First-principles data

α-quartz silica (P3₂21), carbon atom occupying a silicon lattice site, charge -1, spin 1/2, about C1 symmetry, nucleus: O with 1 C at 1.33 Å and 1 Si at 1.60 Å, 1.33 Å from the atom with the most spin / HSE06 hybrid DFT (remark: this charge is never the stable one) / ¹⁷O principal hyperfine coupling constant (smallest in magnitude): -73.8 MHz / ¹⁷O principal hyperfine coupling constant (middle by magnitude): -74.3 MHz / principal component of A(¹⁷O) with the largest absolute value: -112 MHz / core-polarization contribution to the ¹⁷O isotropic hyperfine coupling constant: 7.20 MHz
pristine Cu(111) slab, band of the rock of CH3 bonded to C (mixed with the C-C stretch of CH3 bonded to C; one mode per cell) at the reacting site after the step EtSH → SEt* + H* (EtSH dissociates at a bond to H), 0.9 nm² supercell / r2SCAN+rVV10 (remark: the product may have lower forms) / fraction of the band's vibrational character from the assigned motion: 55 %
diffusion of the Si self-interstitial along the coincidence interface of Si-terminated CoSi2(111) with two sheets of graphene, 3:7 surface unit cell match, twist angle 10.9°, graphene strain 0.1% and 0.1% / RPBE+D4 (remark: the same calculation in r2SCAN missed its lab check; an idealized interface; the defect's lowest form includes an antisite, and might come apart; its dispersion energy is unsure) / migration barrier Em, [1̄01] direction: 1.90 eV / migration barrier Em, [12̄1] direction: 1.90 eV / lowest-direction migration energy relative to bulk: -1.08 eV / migration barrier in the easiest direction minus the bulk's, plus the segregation energy: -2.88 eV
Al replacing Sc at the coincidence interface between Al₃Sc(111) and Ti(0001), one antisite atom per 0.87 nm², matched at 1:4 surface cells, rotated by 0°, Ti strained by -1.6% and -1.6% / RPBE (remark: the same calculation in r2SCAN missed its lab check; an idealized interface, with no sites tried inside the Ti; the conductor would break within itself first) / antisite-induced change in work of separation (Rice–Wang, per atom, antisite on the Ti fracture surface, negative if embrittling): 1.45 eV
a-Ga-Zn-O (cation ratio Ga:Zn = 2:1), O atom (bonded to 3 Ga; 3.27 Å from the defect) at an O vacancy holding two H (charge 0; as two H on metals; the missing O was bonded to 3 Ga; nearest metals Ga at 1.6 Å, Ga at 2.2 Å, Ga at 3.1 Å, Zn at 3.2 Å and Ga at 3.3 Å) / LAK on r2SCAN geometries (remark: such values missed their lab check; a learned potential made the glass) / ¹⁷O C_Q: 4.31 MHz
MgF2 (P42/mnm), (110) surface, rutile-type structure, 16.3 Å slab, relaxed in the 1×1 cell, cut between atomic planes 0.69 Å apart, with F outermost on both sides, for the Mg atom 1.39 Å below the outermost atom / r2SCAN meta-GGA / outward displacement from the ideal bulk position: -0.09 Å / displacement parallel to the surface from the ideal bulk site: 0.00 Å / net Bader charge: 1.73 e / shortest magnesium-fluorine distance: 1.913 Å
gaseous Ta(NtBu)(NMe2)3, name: (tert-butylimido)tris(dimethylamido)tantalum / ωB97X-D3(BJ) / shortest Ta–N bond length (central atom to ligand): 1.771 Å / longest center-to-ligand Ta–N distance: 2.004 Å / narrowest N–Ta–N angle: 109 degrees / largest N–Ta–N bond angle: 110 degrees
low-density amorphous InGaZnO₄ (5.53 g/cm³), In atom (neighbours O at 2.01, 2.16, 2.17, 2.22 and 2.29 Å; nearest metal In at 3.25 Å; 4.72 Å from the defect) at an O vacancy holding one H (charge 0; as H on metal; the missing O was bonded to 2 In and 1 Ga; nearest metals Ga at 1.7 Å, In at 2.6 Å, Ga at 2.9 Å, Zn at 3.2 Å and Ga at 3.5 Å) / r2SCAN meta-GGA (remark: not checked against measurements; a learned potential made the glass; it may ionize in a larger cell; this method's Ga and In couplings were 30 to 70% too small in two measured radicals; the isotropic part lacks core polarization; this form is never the stable one in HSE06) / ¹¹⁵In hyperfine tensor average (Axx + Ayy + Azz)/3: 170 MHz / principal ¹¹⁵In hyperfine coupling constant of least magnitude: 167 MHz / ¹¹⁵In A-tensor principal value (middle by absolute value): 168 MHz / principal value of A(¹¹⁵In) with the largest magnitude: 175 MHz
O vacancy that has trapped two H in amorphous In–Ga–Zn oxide of composition In:Ga:Zn = 2:1:3, mean across sites / HISS (remark: a learned potential made the glass; not checked against measurements; a larger cell would probably lower r2SCAN's barrier at some sites) / minimum elementary-step reaction barrier from two metal-coordinated H to one metal-coordinated H plus a hydroxyl (defect charge 0): 1.31 eV
gas-phase dissociative ionization e⁻ + SiF3(Me-amd) → SiF3 + Me-amd⁺ (rearranged) + 2 e⁻, Me-amd: N,N'-dimethylacetamidinato / ωB97M-V//ωB97X-D3(BJ) (remark: not checked against measurements) / minimum energy thermochemically required for the reaction at 0 K: 12.97 eV
gaseous In(OSiH3), name: (siloxo)indium / ωB97M-V without VV10//ωB97X-D3(BJ) / total dipole moment: 3.13 D
clean (0001) surface of ruthenium, tricarbonyl(2,3-dimethylbutadiene)ruthenium adsorbed on a full inhibitor layer of pyridine (bound by pyridine → pyridine*; 2.5 per nm²), 1.57 nm² surface unit cell / transition-state theory on r2SCAN+rVV10 (remark: not checked against measurements; it binds more strongly between the inhibitors; with estimated vibrations) / molecular desorption activation energy from the local Arrhenius slope at 250 °C: 0.66 eV / log10 of the pre-exponential for desorption of the adsorbed molecule without reaction, in s⁻¹, at 250 °C: 18.4 / base-10 logarithm of the rate constant for desorption of the intact molecule in s⁻¹ at 150 °C: 10.6 / base-10 logarithm of the rate constant for desorption of the intact molecule in s⁻¹ at 250 °C: 12.1
clean Si(100)-p(2×2) surface with asymmetric dimers, surface Si atom (bonded to 3 Si, and to O of the adsorbate; 0.5 Å below the adsorbate-free surface's top heavy atom) beside intact adsorbed Mo(CO)6, surface coverage 0.85 nm⁻² / r2SCAN ΔSCF on r2SCAN+rVV10 geometries (remark: its lab check passed, but had no case like this; at best metastable, as a reacted form is lower) / Si 2p3/2 core-level binding energy (CLBE, from the surface's pre-adsorption vacuum level, aligned to one measured peak): 104.89 eV / binding energy offset of the silicon 2p3/2 photoemission peak from the substrate's own peak: 0.65 eV / initial-state Si 2p3/2 chemical shift referenced to the substrate signal: 0.56 eV / final-state component of the Si 2p3/2 CLS (referenced to the substrate line): 0.09 eV
gas-phase reaction GeI4 + H2O → GeI3(OH) + HI / PBE0-D3(BJ) (remark: not checked against measurements) / ΔH_298K for the reaction: 55.5 kJ mol⁻¹ / reaction entropy change at 298 K, 1 bar: 27 J/(mol K)
P_Sc in ScSi(010) (Sc termination, depth 4.8 Å), axes c < a < b, P relaxes off the site / rev-vdW-DF2 (remark: this method missed its lab check on pure metals) / substitution energy of P for Sc (P referenced to gas-phase PH₃ minus 3/2 H₂, Sc to solid Sc): 2.62 eV
a-HfO₂ with an OH site density of 6.7 sites/nm², reaction O-H* + Hf(NEtMe)4 → O-Hf(NEtMe)3* + HNEtMe (Hf(NEtMe)4 = tetrakis(ethylmethylamido)hafnium) at a full inhibitor layer of aniline (bound by aniline + OH* → C6H6N* + H2O; 4.2 per nm²), 1.19 nm² surface unit cell / r2SCAN+rVV10 (remark: a surface atom is drawn up, over an unknown barrier; an unconfirmed saddle; one patch of a glass that a learned potential made) / H–N distance between the reacting atoms in the transition state: 1.52 Å / Hf–O distance between the reacting atoms in the transition state: 2.46 Å / O–H distance between the reacting atoms in the transition state: 1.10 Å / Hf–N distance between the reacting atoms in the transition state: 2.21 Å
the gas-phase ion-pair formation e⁻ + IrH(CO) → IrH⁻ + CO⁺ + e⁻ / B2GP-PLYP-D3(BJ)//ωB97X-D3(BJ) (remark: not checked against measurements; spin-contaminated) / minimum energy thermochemically required for the reaction at 0 K: 15.53 eV
amorphous HfF₄, reaction Hf* + 4 F* + 2 pyridine(g) → Hf vacancy + HfF4(py)2(g) (py = pyridine) at a top Hf atom (originally bonded to 6 F), surface unit cell of 1.39 nm² / rev-vdW-DF2//r2SCAN+rVV10 (remark: not checked against measurements; one site of one small amorphous model) / total reaction energy per atom removed: 0.22 eV
gaseous ZnCl2(NH3), name: amminedichlorozinc / binary-encounter-Bethe (BEB) theory on Hartree-Fock orbitals with an ωB97M-V threshold (remark: not checked against measurements) / total electron-impact ionization cross section Q_ion(100 eV): 12.0 Å² / total electron-impact ionization cross section Q_ion(200 eV): 9.66 Å² / total electron-impact ionization cross section Q_ion(500 eV): 5.90 Å² / total electron-impact ionization cross section Q_ion(1000 eV): 3.67 Å²
third intermediate in the aqueous cleavage of the Si-O bond of Si(NHSiH3)(OSiH3)(OH)-OSiH3 (a cluster model of silicon oxynitride) by acid hydrolysis with H3O⁺, 3 further explicit waters, etchant at 1 mol/L, associative path; at this point: adduct / B3LYP-D4/C-PCM / distance between the central Si and the leaving O: 1.911 Å
the gas-phase dissociative ionization e⁻ + Zn(NH2)2 → Zn(NH2) + NH2⁺ + 2 e⁻ / PBE0-D3(BJ)//ωB97X-D3(BJ) (remark: not checked against measurements) / minimum energy thermochemically required for the reaction at 0 K: 14.59 eV
amorphous phase of In-Ga-Zn-O with 1:3:2 cation stoichiometry, O atom (bonded to 2 In and 2 Ga; 3.91 Å from the defect) at an O vacancy holding one H (charge -1; as H on metal; the missing O was bonded to 1 In, 1 Ga and 1 Zn; nearest metals Zn at 1.5 Å, Ga at 1.6 Å, In at 2.4 Å, Ga at 3.1 Å and Zn at 3.3 Å) / LAK on r2SCAN geometries (remark: such values missed their lab check; a learned potential made the glass; the structure isn't a minimum in HSE06; metals trap two of the electrons, and in HSE06 such forms are almost never as stable as charge +1) / ¹⁷O C_Q: 3.50 MHz
amorphous phase of In-Ga-Zn-O with 3:1:1 cation stoichiometry, In atom (bonded to 5 O; 3.49 Å from the defect) at an O vacancy holding one H (charge -1; as H on metal; the missing O was bonded to 2 In and 1 Zn; nearest metals Ga at 1.1 Å, Zn at 1.8 Å, Zn at 2.0 Å, In at 3.3 Å and Zn at 3.4 Å) / r2SCAN meta-GGA (remark: not checked against measurements; a learned potential made the glass; it may ionize in a larger cell; metals trap two of the electrons, and in HSE06 such forms are almost never as stable as charge +1; without the cell's charged background, about 0.2 eV higher per unit of positive charge; with the core hole its sign may differ) / In 1s binding energy shift in the initial-state approximation, relative to the In mean in the pristine film: 0.06 eV / change in the atom's initial-state In 1s binding energy on introducing the defect: -0.28 eV
single K atom on suspended single-layer 1H-NbS₂ with one V_S in the top face / r2SCAN+rVV10 on rev-vdW-DF2 geometries (remark: this method missed its lab check; noisy, as this method makes the sheet falsely magnetic) / transition-state energy for penetration relative to the free atom: 2.90 eV / transition-state energy of through-layer migration, adatom on the pristine layer as reference: 6.54 eV
a-In-Ga-O (cation ratio In:Ga = 1:2), O atom (bonded to 1 In and 2 Ga at 1.84 to 2.23 Å), no defects, quench #2 / HSE06 on r2SCAN geometries (remark: such values missed their lab check; a learned potential made the glass) / ¹⁷O C_Q: 4.56 MHz
OH/4H-SiC(0001) (1 OH on every top-layer Si), C atom (in C5H9N2, which has no bond to the surface; bonded to H and 2 N) of reacted 1,3-dimethylimidazol-2-ylidene (turned into C5H9N2 (with H from the slab, with no bond to the surface)), surface coverage 1.02 nm⁻² / r2SCAN+rVV10 (remark: an idealized termination; other products may be lower) / C–H bond length: 1.12 Å / C–N bond length: 1.34 Å / height above the topmost non-hydrogen atom of the adsorbate-free surface: 2.3 Å
gaseous TaF3, name: tantalum trifluoride / binary-encounter-Bethe (BEB) theory on Hartree-Fock orbitals with an ωB97M-V threshold (remark: not checked against measurements; Hartree-Fock's electronic state may differ from DFT's) / total electron-impact ionization cross section Q_ion(10 eV): 0.344 Å² / total electron-impact ionization cross section Q_ion(12 eV): 0.758 Å² / total electron-impact ionization cross section Q_ion(15 eV): 1.26 Å² / total electron-impact ionization cross section Q_ion(20 eV): 2.02 Å² / total electron-impact ionization cross section Q_ion(30 eV): 3.98 Å² / total electron-impact ionization cross section Q_ion(50 eV): 5.85 Å²
the reaction CHNH2* → NH2* + CH* on Si-terminated TaSi2(10-12) / optB88-vdW//rev-vdW-DF2 (remark: not checked against measurements; the surface itself rearranges) / reaction energy for separately adsorbed reactants and products: -1.30 eV
a single N adatom on bare GaN(10-10) / transition-state theory on PBEsol with r2SCAN+rVV10's prefactor (remark: the same calculation in r2SCAN+rVV10 missed its lab check on barriers; the adatom is metastable, as it's lower once it enters or rearranges the surface) / Γ_hop per path in the easiest direction at 25 °C: 2.5e-25 s⁻¹ / Γ_hop per path in the easiest direction at 100 °C: 1.1e-17 s⁻¹ / Γ_hop per path in the easiest direction at 250 °C: 5.5e-09 s⁻¹ / Γ_hop per path in the easiest direction at 400 °C: 0.00038 s⁻¹
the gas-phase reaction B(NHMe)3 → BH(NHMe)2 + HN=CH2 / PBE0-D3(BJ) / size of the imaginary frequency along the reaction coordinate at the transition state: 403 cm-1 / d(C-H) of the breaking bond in the transition state: 1.882 Å / d(B-N) of the breaking bond in the transition state: 1.760 Å / length of the incipient B-H bond at the first-order saddle point: 1.267 Å
gas-phase reaction Al(CH3CH(CH2)CH3)2(CH3O) → Al(CH3CH(CH2)CH3)(CH3O)(CH3) + CH3CHCH2 / rev-vdW-DF2//PBE0-D3(BJ) (remark: the same calculation in ωB97M-V missed its lab check) / ΔH_298K of reaction: 71.8 kJ mol⁻¹
Si₀.₅Ge₀.₅(100)-(2×1) with one Cl per dimer atom, etch step (*Si)2(*SiCl)GeCl + Cl(g) → Ge-Cl-Si, with the radical bridging the two atoms whose bond has parted (Cl• breaking the Ge-Si dimer bond, from the Ge side), Ge site with initial d(Ge–Cl) = 2.16 Å and d(Ge–Si) = 2.40, 2.41, 2.46 Å, 1.22 nm² supercell / r2SCAN+rVV10 (remark: not checked against measurements; its electronic state is in doubt; one random arrangement of the alloy; other bonds change too; without the halogen atom's spin-orbit coupling) / reaction energy referenced to the separated reactants: -1.52 eV